r2SCAN on HSE06 geometries run on GaP, Au_Ga defect, charge +1, spin 3/2, about Td symmetry, nucleus: Ga with 4 P at 2.35 to 2.37 Å, 3.85 Å from the atom with the most spin, mean of 12 alike (remark: the ground state is unsure) finished: N↑ − N↓ in the atom's Voronoi cell = 0.014 electrons
PBEsol run on (101) surface of α-cristobalite SiO2 with 4.9 Q³ silanols/nm², band of the O-H stretch of weakly hydrogen-bonded OH bonded to In and Si (one mode per cell) at the reacting site after the step O-SiMe3* + InMe3 → O-InMe2* + SiMe4 (earlier: SiMe3(NMe2) binds at O-H and loses NMe2 as HNMe2), supercell cross-section 1.6 nm² (remark: another conformer than in r2SCAN+rVV10; the product may have lower forms) finished: average length of the bonds undergoing the stretching vibration = 0.991 Å
r2SCAN run on monoclinic ZrO2 (P21/c), C on O's site, on the O site with 3 Zr neighbours at a mean 2.09 Å, net spin 2 μB at charge +2 and 1 μB at charge +1, in a metastable form at charge +1 (remark: one charge is never the lowest (negative U); the spin is unsure; the host also self-traps holes; such barriers missed their lab check, and real ones can be far lower) finished: ΔE_b for hole capture, q = +1 (classical, from potential energy curves along the configuration coordinate) = 0.45 eV, nonradiative hole capture barrier in the Marcus approximation, charge state +1 before capture = 0.45 eV
PBEsol on r2SCAN geometries run on Nb4N3 (I4/mmm), interstitial nickel diffusion (remark: not checked against measurements; a lower path may be missing) finished: migration barrier within the (001) plane = 3.70 eV, E_m (3D), upper bound = 4.61 eV, formation energy of the highest transition state for Ni migration, referenced to bulk Ni = 5.60 eV
harmonic transition-state theory on RPBE//rev-vdW-DF2 run on dissociation of adsorbed SiCl2 into adsorbed SiCl and Cl on the Co/Si-terminated CoSi2(110) surface finished: log10 of the forward rate coefficient in s⁻¹ at 200 °C = 9.2, log10 of the forward rate coefficient in s⁻¹ at 300 °C = 9.8, log10 of the forward rate coefficient in s⁻¹ at 400 °C = 10.3, lg(k_rev/s⁻¹) at 300 °C, site-normalised, unit coverages = 5.8, log10 of the reaction probability per gas-surface collision at 300 °C = 0.0
HSE06 run on beta-Ga2O3 (C2/m), Ca_Ga–Li_Ga, charge 0, spin 1/2, on the Ga site with 4 O at a mean 1.84 Å and the Ga site with 6 O at a mean 2.00 Å, about C1 symmetry, nucleus: O with 3 Ga at 1.84 to 1.94 Å, 2.57 Å from the atom with the most spin finished: p contribution to the site's PAW-sphere spin magnetisation = 0.010 electrons
r2SCAN+rVV10 run on isolated slab with 6 metal-atom layers built from bulk P21/c ZrO2 in the (-111) orientation, Ba-doped in the first subsurface cation layer, 1 Ba on Zr sites and 1 oxygen vacancy per 44 Å², unpassivated (remark: not checked against measurements) finished: E_sol per Ba (rocksalt BaO → monoclinic ZrO2) = 1.443 eV per Ba, dopant-induced shift in the vacuum-level step ΔE_vac (dopant side minus far side) = -0.41 eV
r2SCAN-D4//ωB97X-D3(BJ) run on gas-phase dissociation InCl2(hmds) → InCl2 + hmds, hmds: bis(trimethylsilyl)amido (remark: not checked against measurements) finished: bond dissociation energy at 0 K = 3.06 eV
PBEsol run on B2 AlRu (Pm-3m), P_Ru defect (remark: not checked against measurements) finished: defect relaxation volume = 2.2 Å³, dE_f/dε for biaxial strain in the (001) plane, tension positive = -32 meV/%, strain derivative of the defect formation energy under uniaxial tension along [100] = -11 meV/%
harmonic transition-state theory on rev-vdW-DF2 run on cyclo[CH(SiI)CHCHCHCH]* -> (Cp)* + SiI* on Si-terminated Mo5Si3(110) (remark: this method missed its lab check on barriers; a bond is so stretched that an adsorbate may be little more than its pieces; the barrier may be far too high, as the path may not begin at the reactant's lowest pose) finished: log10 of the forward rate coefficient in s⁻¹ at 200 °C = 5.5, log10 of the forward rate coefficient in s⁻¹ at 300 °C = 7.0, log10 of the forward rate coefficient in s⁻¹ at 400 °C = 8.0
PBEsol on HSE06 geometries run on GaN, Fe_Ga–S_N, charge +1, spin 5/2, about C3v symmetry, nucleus: Ga with 4 N at 1.93 to 1.96 Å, 2.92 Å from the atom with the most spin, mean of 3 alike (remark: the sign means little, as η is near 1) finished: nuclear quadrupole coupling constant (NQCC) of gallium-69 = -9.85 MHz
harmonic transition-state theory on RPBE//rev-vdW-DF2 run on the reaction SiH2Cl2* → SiHCl2* + H* on Co/Si-terminated CoSi(100) precovered with 3.4 CH2CHCH2 per nm², 1.17 nm² cell (remark: the layer rearranges into a higher form than its reference, and a lower one may exist; an adsorbed state may be short-lived; it may split as it lands; the reactant is unbound in this method, so this means little) finished: log10 of the forward rate coefficient in s⁻¹ at 200 °C = 11.6, log10 of the forward rate coefficient in s⁻¹ at 300 °C = 11.9, log10 of the forward rate coefficient in s⁻¹ at 400 °C = 12.2